First-principles data

SiO$_{2}$ on polar 4H-SiC surfaces, Si atom (bonded to 4 C at 1.80 to 1.87 Å; bonded to the added C; 3.5 Å into the 4H-SiC from the interface at the C face (000-1) of 4H-SiC) at interstitial C (charge +1; spin moment 1 μB; 5.3 Å into the 4H-SiC from the interface at the C face (000-1) of 4H-SiC) in a stack / PBEsol ΔSCF on HSE06 geometries (remark: atoms' shifts narrowly missed their lab check; one small model of the interface; the mean of any spin-split line; the frozen core made Si's shifts 12% too large in test molecules) / core-level Si 2p binding-energy shift (relative to the same atom without the defect) 0.26 eV
HfO$_{2}$ on SiO$_{2}$/Si(001), Si atom (bonded to 1 P at 2.27 Å and 3 Si at 2.32 to 2.35 Å; bonded to the added P; 2.0 Å into the Si from the Si/SiO2 interface at the channel's upper face) at a Si dangling bond (backed by two Si and one O) with P in place of the Si (charge 0; 0.5 Å into the Si from the Si/SiO2 interface at the channel's upper face) in a stack / PBEsol ΔSCF on HSE06 geometries (remark: atoms' shifts narrowly missed their lab check; one small model of the interface; the frozen core made Si's shifts 12% too large in test molecules) / core-level Si 2p binding-energy shift (relative to the mean line inside the Si without the defect) -0.11 eV / initial-state part of the Si 2p shift (relative to the mean line inside the Si without the defect) -0.23 eV / final-state (screening) part of the Si 2p shift (relative to the mean line inside the Si without the defect) 0.12 eV
diamond cubic Si, C interstitial complexed with Bi on a lattice site (C$_{\mathrm{i}}$–Bi$_{\mathrm{Si}}$), charge +1, atom: Si with 1 C at 1.77 Å, 2 Si at 2.31 Å and 1 Bi at 2.76 Å, 1.8 Å from the defect / HSE06 ΔSCF on r²SCAN geometries (remark: such values missed their lab check; one k-point can split like atoms by about 0.3 eV; the frozen core may make Si's shifts 10 to 20% too large) / core-level Si 2p binding-energy shift (relative to the perfect crystal) 0.73 eV
SiO2 on Si(001) (model 3), Si atom (bonded to 3 Si at 2.31 to 2.38 Å; 0.0 Å from the defect's centre; 0.7 Å into the Si from the interface) at a Si dangling bond (backed by three Si, a centre of the Pb family) (charge -1; 0.7 Å into the Si from the interface) in a stack / HSE06 ΔSCF (remark: atoms' shifts narrowly missed their lab check; one small model of the interface; the frozen core made Si's shifts 12% too large in test molecules) / core-level Si 2p binding-energy shift (relative to the same atom without the defect) -1.55 eV
Si3N4 on Si(001), Si atom (bonded to 3 Si at 2.43 to 2.50 Å; 2.5 Å from the defect's centre; 2.0 Å into the Si from the interface) at a Si vacancy with added 2 H (charge -1; spin moment 1 μB; 4.3 Å into the Si from the interface) in a stack / r²SCAN ΔSCF on HSE06 geometries (remark: atoms' shifts narrowly missed their lab check; one small model of the interface; the mean of any spin-split line; the frozen core made Si's shifts 12% too large in test molecules) / core-level Si 2p binding-energy shift (relative to the same atom without the defect) -1.12 eV
SiO$_{2}$/strained-Si$_{0.75}$Ge$_{0.25}$(110) (in-plane lattice constant of Si), Si atom (bonded to 4 O at 1.61 to 1.63 Å; 4.9 Å from the defect's centre; 5.0 Å into the amorphous SiO2 from the interface) at a Si dangling bond (backed by three O) (charge 0; spin moment 1 μB; 4.3 Å into the amorphous SiO2 from the interface) in a stack / HSE06 ΔSCF (remark: atoms' shifts narrowly missed their lab check; one small model of the interface; the mean of any spin-split line; the frozen core made Si's shifts 12% too large in test molecules) / core-level Si 2p binding-energy shift (relative to the same atom without the defect) 0.00 eV
alpha-quartz SiO2 (P3221), As on Si's site next to a vacancy of Si, charge -3, atom: Si with 5 O at 1.63 to 1.83 Å, 1.8 Å from the defect / HSE06 ΔSCF on r²SCAN geometries (remark: such values missed their lab check; an unsure alignment; the frozen core may make Si's shifts 10 to 20% too large) / core-level Si 2p binding-energy shift (relative to the perfect crystal) -2.36 eV
amorphous HfO2 on amorphous SiO2, Si atom (bonded to 4 O at 1.59 to 1.71 Å; 2.3 Å from the defect's centre; 1.8 Å into the amorphous SiO2 from the interface) at interstitial H (charge +1; 2.3 Å into the amorphous SiO2 from the interface) in a stack / r²SCAN ΔSCF on HSE06 geometries (remark: atoms' shifts narrowly missed their lab check; one small model of the interface; includes a wider rearrangement of the stack; atoms move off their sites; the frozen core made Si's shifts 12% too large in test molecules) / core-level Si 2p binding-energy shift (relative to the mean line inside the amorphous SiO2 without the defect) 0.38 eV